{"formula": "Si(100)-(2×1), with one H on each dimer atom", "case": "band of the bend of SiH bonded to three Si (6 modes per cell) at the reacting site before the step Si-H* + Si(nPr)Cl3 → Si-Si(nPr)Cl2* + HCl, 1.2 nm² cell", "xc": "DFT-PBEsol", "remark": "not checked against measurements", "IR intensity per cell with the field normal to the surface [km/mol]": 0.5}
{"formula": "SiO₂ (amorphous, surface OH: 4.1 nm⁻²)", "case": "band of the antisymmetric deformation of CH3 bonded to O (4 modes per cell) at the reacting site after the step O-H* + SiPh(OMe)3 → O-SiPh(OMe)2* + MeOH, cell area 1.5 nm²", "xc": "DFT-PBEsol", "remark": "not checked against measurements; one small patch, and a learned potential made the glass; the product may have lower forms; rough, from few k-points", "I_IR per cell (in-plane, x + y) [km/mol]": 20}
{"formula": "β-Si₃N₄(0001) with 6.0 NH₂/nm² and 6.0 NH/nm²", "case": "band of the rock of CH3 bonded to Si (mixed with the antisymmetric Si-C stretch of CH3 bonded to Si; the 2nd highest in wavenumber of 3 such; 2 modes per cell) at the reacting site after the step N-H* + SiMe2(NMe2)2 → N-SiMe2(NMe2)* + HNMe2, cell area 1.5 nm²", "xc": "DFT-PBEsol", "remark": "not checked against measurements; the product may have lower forms", "IR intensity per cell with the field normal to the surface [km/mol]": 9.9}